Simulation summary

InGaSeTe [Cm], sheet, 3 layers; HSE06@PBE (remark: doubtful); conduction band minimum below the vacuum level: 4.51 eV